First-principles data

| Formula | Symmetry | Functional | Result |
|---|---|---|---|
| Ti2AuB2 | Cmmm, orthorhombic | r²SCAN | occupation n_3d per Ti atom 2.9; titanium 3d band centre (filled states only, Fermi level at zero) -2.37 eV; occupation n_5d per Au atom 9.5; gold 5d band centre (filled states only, Fermi level at zero) -5.50 eV; occupation n_2p per B atom 2.7; boron 2p band centre (filled states only, Fermi level at zero) -4.44 eV |
| ZrFeNiSi2 | I-4m2 | r²SCAN | occupation n_4d per Zr atom 3.1; zirconium 4d band centre (filled states only, Fermi level at zero) -2.62 eV; occupation n_3d per Fe atom 7.0; iron 3d band centre (filled states only, Fermi level at zero) -1.99 eV; occupation n_3d per Ni atom 8.9; nickel 3d band centre (filled states only, Fermi level at zero) -2.68 eV |
| Y2Ni4AgGe3 | P-4m2, tetragonal | r²SCAN | occupation n_4s per Ge atom 1.4; germanium 4s band centre (filled states only, Fermi level at zero) -9.23 eV; occupation n_4p per Ge atom 3.2; germanium 4p band centre (filled states only, Fermi level at zero) -3.40 eV |
| TiPd2Zn3 | P4mm, tetragonal | r²SCAN | occupation n_3d per Ti atom 3.0; titanium 3d band centre (filled states only, Fermi level at zero) -1.89 eV; occupation n_4d per Pd atom 9.5; palladium 4d band centre (filled states only, Fermi level at zero) -3.56 eV; occupation n_3d per Zn atom 10; zinc 3d band centre (filled states only, Fermi level at zero) -7.56 eV |
| Ba3Ce2ThAs6 | C2/m | r2SCAN+rVV10 | occupation n_5p per Ba atom 6.0; occupied Ba 5p band center relative to the valence band maximum -12.71 eV; occupation n_5d per Ce atom 2.2; occupation n_4f per Ce atom 1.0; occupied Ce 4f band center relative to the valence band maximum -0.45 eV; occupation n_6d per Th atom 2.5 |
| BaRuGa3 | Pm-3m, cubic | r²SCAN | occupation n_4p per Ga atom 2.1; gallium 4p band centre (filled states only, Fermi level at zero) -2.94 eV |
| K3CoBr5 | I4/mcm, tetragonal | r2SCAN+U+rVV10 | occupation n_3p per K atom 6.0; occupied K 3p band center relative to the valence band maximum -12.35 eV; occupation n_3d per Co atom 7.3; occupied Co 3d band center relative to the valence band maximum -3.45 eV; occupation n_4p per Br atom 5.7; occupied Br 4p band center relative to the valence band maximum -1.52 eV |
| NiPdPtGa | F-43m, cubic | r²SCAN | occupation n_3d per Ni atom 8.9; nickel 3d band centre (filled states only, Fermi level at zero) -1.37 eV; occupation n_4d per Pd atom 9.3; palladium 4d band centre (filled states only, Fermi level at zero) -3.47 eV; occupation n_5d per Pt atom 9.0; platinum 5d band centre (filled states only, Fermi level at zero) -3.78 eV |
| Y5Sb4Te | I4/mmm, tetragonal | r2SCAN+rVV10 | occupation n_4d per Y atom 2.0; yttrium 4d band centre (filled states only, Fermi level at zero) -3.07 eV; occupation n_5s per Sb atom 1.5; antimony 5s band centre (filled states only, Fermi level at zero) -9.56 eV; occupation n_5p per Sb atom 3.9; antimony 5p band centre (filled states only, Fermi level at zero) -2.68 eV |
| K3MnN3 | C2/m, monoclinic | r²SCAN | occupation n_3p per K atom 6.0; occupied K 3p band center relative to the valence band maximum -14.40 eV; occupation n_3d per Mn atom 5.1; occupied Mn 3d band center relative to the valence band maximum -3.64 eV; occupation n_2p per N atom 4.2; occupied N 2p band center relative to the valence band maximum -2.53 eV |
| TlInSnBr6 | P312, trigonal | r2SCAN+rVV10 | occupation n_5s per Sn atom 2.0; occupied Sn 5s band center relative to the valence band maximum -4.78 eV; occupation n_5p per Sn atom 1.4; occupation n_4p per Br atom 5.3; occupied Br 4p band center relative to the valence band maximum -2.24 eV |
| Zr3Rh2PdIn2Al | Amm2, orthorhombic | r²SCAN | occupation n_5s per In atom 1.1; indium 5s band centre (filled states only, Fermi level at zero) -6.14 eV; occupation n_5p per In atom 2.3; indium 5p band centre (filled states only, Fermi level at zero) -2.65 eV; occupation n_3p per Al atom 2.3; aluminum 3p band centre (filled states only, Fermi level at zero) -2.85 eV |
| KPaVO4 | Imma | r2SCAN+U | occupation n_3p per K atom 5.9; occupied K 3p band center relative to the valence band maximum -13.37 eV; occupation n_6d per Pa atom 1.6; occupied Pa 6d band center relative to the valence band maximum -5.15 eV; occupation n_5f per Pa atom 1.6; occupied Pa 5f band center relative to the valence band maximum -3.62 eV |
| LaHfCuAs3 | P21/m, monoclinic | r²SCAN | occupation n_4s per As atom 1.6; arsenic 4s band centre (filled states only, Fermi level at zero) -10.52 eV; occupation n_4p per As atom 3.8; arsenic 4p band centre (filled states only, Fermi level at zero) -2.44 eV |
| CeVO4F | C2/m, monoclinic | r²SCAN | occupation n_5d per Ce atom 1.3; occupied Ce 5d band center relative to the valence band maximum -3.21 eV; occupation n_4f per Ce atom 0.8; occupied Ce 4f band center relative to the valence band maximum -1.84 eV; occupation n_3d per V atom 2.9; occupied V 3d band center relative to the valence band maximum -3.03 eV |
| Ca4Pt3 | R-3m, rhombohedral | r²SCAN | occupation n_5d per Pt atom 9.5; platinum 5d band centre (filled states only, Fermi level at zero) -2.90 eV |
| LiBaP | P63/mmc | r2SCAN+rVV10 | occupation n_5p per Ba atom 6.0; occupied Ba 5p band center relative to the valence band maximum -12.90 eV; occupation n_3p per P atom 4.9; occupied P 3p band center relative to the valence band maximum -1.06 eV |
| VMn4Ga3 | P4/mmm, tetragonal | r²SCAN | occupation n_4p per Ga atom 2.6; gallium 4p band centre (filled states only, Fermi level at zero) -3.96 eV |
| La3Rh4Sb4 | Immm, orthorhombic | r²SCAN | occupation n_5s per Sb atom 1.5; antimony 5s band centre (filled states only, Fermi level at zero) -10.06 eV; occupation n_5p per Sb atom 3.4; antimony 5p band centre (filled states only, Fermi level at zero) -3.50 eV |
| BaAuZnGe2 | I-4m2, tetragonal | r²SCAN | occupation n_5p per Ba atom 6.0; barium 5p band centre (filled states only, Fermi level at zero) -13.43 eV; occupation n_5d per Au atom 9.7; gold 5d band centre (filled states only, Fermi level at zero) -4.85 eV; occupation n_3d per Zn atom 10; zinc 3d band centre (filled states only, Fermi level at zero) -7.51 eV |
| La2ScZrSb4 | P2/m | r2SCAN+rVV10 | occupation n_5d per La atom 2.1; occupation n_4f per La atom 0.2; lanthanum 4f band centre (filled states only, Fermi level at zero) -1.74 eV; occupation n_3d per Sc atom 1.8; scandium 3d band centre (filled states only, Fermi level at zero) -2.24 eV; occupation n_4d per Zr atom 2.9 |
| KFePdO4 | P2/m, monoclinic | r2SCAN+U | occupation n_3p per K atom 6.0; occupied K 3p band center relative to the valence band maximum -12.64 eV; occupation n_3d per Fe atom 5.6; occupied Fe 3d band center relative to the valence band maximum -6.06 eV; occupation n_4d per Pd atom 7.9; occupied Pd 4d band center relative to the valence band maximum -4.06 eV |
| MnZrNbO6 | P42nm, tetragonal | r2SCAN+U | occupation n_3d per Mn atom 4.9; occupied Mn 3d band center relative to the valence band maximum -3.75 eV; occupation n_4d per Zr atom 1.7; occupied Zr 4d band center relative to the valence band maximum -4.20 eV; occupation n_4d per Nb atom 2.5; occupied Nb 4d band center relative to the valence band maximum -4.65 eV |
| NaTlNpF6 | P-31c, trigonal | r2SCAN+U | occupation n_5f per Np atom 3.6; occupied Np 5f band center relative to the valence band maximum -0.81 eV; occupation n_2p per F atom 5.5; occupied F 2p band center relative to the valence band maximum -3.64 eV |
| MgAlTiS4 | Imma, orthorhombic | r²SCAN | occupation n_3p per Al atom 1.7; occupation n_3d per Ti atom 2.6; occupied Ti 3d band center relative to the valence band maximum -2.65 eV; occupation n_3p per S atom 4.9; occupied S 3p band center relative to the valence band maximum -3.71 eV |
| Fe2Ni3Al | Cmmm, orthorhombic | r²SCAN | occupation n_3d per Fe atom 6.6; iron 3d band centre (filled states only, Fermi level at zero) -3.27 eV; occupation n_3d per Ni atom 8.8; nickel 3d band centre (filled states only, Fermi level at zero) -2.52 eV; occupation n_3p per Al atom 2.6; aluminum 3p band centre (filled states only, Fermi level at zero) -4.50 eV |
| Cs2BaTa2O7 | I4/mmm | r²SCAN | occupation n_2p per O atom 5.0; occupied O 2p band center relative to the valence band maximum -2.03 eV |
| Sr2RhIr | Amm2, orthorhombic | r²SCAN | occupation n_4d per Rh atom 8.6; rhodium 4d band centre (filled states only, Fermi level at zero) -2.38 eV; occupation n_5d per Ir atom 8.3; iridium 5d band centre (filled states only, Fermi level at zero) -2.30 eV |
| C6H3Cl2OTl | C2, monoclinic | r2SCAN+rVV10 | occupation n_6s per Tl atom 1.9; occupied Tl 6s band center relative to the valence band maximum -3.46 eV; occupation n_6p per Tl atom 0.6; occupied Tl 6p band center relative to the valence band maximum -3.16 eV; occupation n_1s per H atom 0.7; occupied H 1s band center relative to the valence band maximum -6.26 eV |
| Ba3Mg3Al8 | Immm, orthorhombic | r²SCAN | occupation n_5p per Ba atom 5.9; barium 5p band centre (filled states only, Fermi level at zero) -13.45 eV; occupation n_3p per Al atom 2.6; aluminum 3p band centre (filled states only, Fermi level at zero) -2.32 eV |
| Ir2Cu2Zn3 | P-1 | r²SCAN | occupation n_5d per Ir atom 8.4; iridium 5d band centre (filled states only, Fermi level at zero) -2.86 eV; occupation n_3d per Cu atom 9.8; copper 3d band centre (filled states only, Fermi level at zero) -3.13 eV; occupation n_3d per Zn atom 10; zinc 3d band centre (filled states only, Fermi level at zero) -7.55 eV |
| ordered Ba0.25Sr0.75BiO3 | P1, triclinic | r²SCAN | occupation n_2p per O atom 5.1; occupied O 2p band center relative to the valence band maximum -2.71 eV |